Computed values

[r²SCAN+rVV10 + harmonic transition-state theory on rescaled r²SCAN geometries and vibrations] Ta4N3 (I4/mmm), H migration by the interstitial mechanism, no tunneling, in the slowest direction, along [001] (remark: not checked against measurements): common logarithm of the diffusion constant in m² s⁻¹ at 100 °C = -50.8, common logarithm of the diffusion constant in m² s⁻¹ at 400 °C = -30.6, common logarithm of the diffusion constant in m² s⁻¹ at 800 °C = -21.3, apparent activation energy of the diffusion coefficient at 400 °C = 3.35 eV, log₁₀[D₀/(m² s⁻¹)] at 400 °C = -5.5
[RPBE-D3//r²SCAN+rVV10] Hf(NMe2)4 adsorbed on fluorinated wurtzite ZnO(0001), with 5.6 bridging F per nm², non-dissociative adsorption, θ = 0.92 nm⁻² (remark: not checked against measurements; the gap nearly closes, so it's sensitive to the cell and method; the slab has an unscreened polarization field; a bond of the surface opens): energy of adsorption, negative when adsorption is favorable = -3.59 eV
[LAK on r²SCAN geometries] amorphous In2O3, O atom (bonded to 4 In; 2.75 Å from the defect) at an O vacancy with one H 2.5 Å away (charge -1; as H on metal; the missing O was bonded to 3 In; the metals nearest to the vacant site are In at 1.7 Å, In at 2.0 Å, In at 2.5 Å, In at 3.3 Å and In at 4.0 Å) (remark: such values missed their lab check; a learned potential made the glass; it may ionize in a larger cell; metals trap two of the electrons, and in HSE06 such forms are almost never as stable as charge +1; the sign means little, as η is near 1): NQCC C_Q for ¹⁷O = -3.65 MHz
[r2SCAN] a-InGaZnO (In:Ga:Zn = 1:3:6), Ga atom (bonded to 4 O at 1.83 to 1.91 Å) (the lower in coupling of 2 such), defect-free, melt-quenched sample 5 (remark: such values missed their lab check; a learned potential made the glass): ⁷¹Ga quadrupole coupling constant (C_Q) = 11.1 MHz, η (EFG) = 0.63